Crystal & Case & Theory & Remark & Adsorption energy relative to that on the clean surface (positive = destabilized) [eV] \\
\hline
MoO$_{2}$I(ads) on C-precovered Mo(110) with an C areal density of 8.9 × 10^14 cm⁻² & 1.12 nm² surface supercell & RPBE//rev-vdW-DF2 & the same calculation in rev-vdW-DF2 missed its lab check on clean surfaces; the surface itself rearranges; the layer rearranges into a higher form than its reference, and a lower one may exist; a bond is so stretched that an adsorbate may be little more than its pieces; an adsorbed state may be short-lived; the layer has a lower arrangement that the search missed; may include a further rebuilding of the surface & -0.17 \\
Ru(acac)3 adsorbed on Si-precovered Ru(0001) (12.6 Si/nm²) & 1.59 nm² cell, acac: acetylacetonate & rev-vdW-DF2 & this method missed its lab check on clean surfaces; the surface itself rearranges; an adsorbed state may be short-lived; the layer has a lower arrangement that the search missed; the search may have missed a lower arrangement of the layer; it binds differently on the clean surface & 2.28 \\